{"formula": "Nb4N3", "sg": "I4/mmm, no. 139", "case": "Ir in solid solution, rich limits set by the pure elements or spontaneous vacancies, ignoring other compounds", "xc": "optB86b-vdW on r²SCAN geometries", "remark": "not checked against measurements", "equilibrium Ea for interstitial diffusion from the ground-state site, Nb-rich [eV]": 4.68, "equilibrium Ea for interstitial diffusion from the ground-state site, N-rich [eV]": 6.70}
{"formula": "amorphous gallium zinc oxide with an atomic Ga:Zn ratio of 2:1", "case": "O atom (of a hydroxyl; neighbours Ga at 1.90 Å (which has 3 O), Zn at 1.95 Å (4 O); H at 0.988 Å; 0.99 Å from the defect) at interstitial H (charge -1; as a hydroxyl; nearest metals Ga at 2.3 Å, Zn at 2.5 Å, Ga at 2.7 Å, Zn at 2.8 Å and Ga at 2.9 Å)", "xc": "r²SCAN ΔSCF", "remark": "a learned potential made the glass; metals trap two of the electrons; without the cell's charged background, about 0.2 eV higher per unit of positive charge", "O 1s core-level binding energy shift relative to the O average in the defect-free film [eV]": 0.51}
{"formula": "amorphous indium gallium zinc oxide with an atomic ratio of In:Ga:Zn = 3:2:1", "case": "102 O atoms, defect-free, quenched sample 5", "xc": "r²SCAN", "remark": "not checked against measurements; a learned potential made the glass", "mean O 1s core-level binding-energy shift in the initial-state approximation for the 13 sites coordinated by 3 In and 1 Ga, referenced to the mean of all O sites [eV]": -0.01, "mean O 1s core-level binding-energy shift in the initial-state approximation for the 8 sites coordinated by 3 In and 1 Zn, referenced to the mean of all O sites [eV]": -0.10, "mean O 1s core-level binding-energy shift in the initial-state approximation for the 8 sites coordinated by 1 In and 2 Ga, referenced to the mean of all O sites [eV]": 0.13, "mean O 1s core-level binding-energy shift for the 4 sites with 1 In, 2 Ga and 1 Zn nearest neighbors (initial state, relative to the mean of all O sites) [eV]": 0.37, "mean O 1s core-level binding-energy shift for the 8 sites with 1 In, 1 Ga and 1 Zn nearest neighbors (initial state, relative to the mean of all O sites) [eV]": -0.17}
{"formula": "rutile SnO2", "sg": "P4_2/mnm, no. 136", "case": "Ti_Sn, net spin 1 μB at charge +1 and 0 μB at charge 0", "xc": "HSE06 + one-dimensional multiphonon theory", "remark": "other routes probably dominate; such values missed their lab check badly, and real capture can be far faster", "direct non-radiative multiphonon capture cross-section for electrons at 300 K, defect initially in charge state +1 [cm²]": 2.1e-22, "direct non-radiative multiphonon capture cross-section for electrons at 150 K, defect initially in charge state +1 [cm²]": 3.3e-23, "direct non-radiative multiphonon capture cross-section for electrons at 450 K, defect initially in charge state +1 [cm²]": 1e-21, "Cn (300 K, direct multiphonon capture, defect charge q = +1 before capture) [cm³/s]": 5.1e-15, "Ea of the electron capture cross section around 300 K, defect initially in charge state +1 [eV]": 0.10}